TiMo3S2Se6 in Cm, N substituting for S (next to 3 Mo), 1 in 4 by r2SCAN+D3(BJ) -> density of states within about 0.4 eV of the Fermi level 0.327 states/eV per atom
CsCl₂ in I4/mmm by HSE12s -> computed smallest direct gap 4.238 eV
TaGa₂Al in I4/mmm by DFT-HSE06 -> computed band gap 0.00 eV
V2Au in C2/m, (001) surface, 11.8 Å film by DFT-PBEsol -> work function 4.72 eV